## PdSr₂Ge in Amm2
GGA-PBEsol results
formation energy from the elements: -0.62 eV per atom